LDA run on Cs2HgTe2 (space group Ibam) (remark: doubtful: it includes the strain energy of another functional's geometry) finished: formation energy = -0.80 eV/atom
HSE06 run on YB2C (space group Pbam) (remark: doubtful: it includes the strain energy of another functional's geometry) finished: formation energy = -0.60 eV/atom
optPBE-vdW run on SrZn3Ga9 (space group C2/m) (remark: doubtful: it includes the strain energy of another functional's geometry) finished: formation energy = -0.08 eV/atom
HSE06 run on NaBi2NbO6 (space group P21/c) finished: formation energy = -1.80 eV/atom
vdW-DF2 run on Sc10Ag8TlCd (space group I4/mmm) finished: formation energy = -0.26 eV/atom
LDA run on Zr2VSe6 (space group C2/m) (remark: doubtful: it includes the strain energy of another functional's geometry) finished: formation energy = -1.04 eV/atom
HSE06 run on SnSi7C8 (space group Pmm2) finished: formation energy = -0.11 eV/atom
r²SCAN run on SrCa3Al4O10 (space group P1) finished: formation energy = -3.33 eV/atom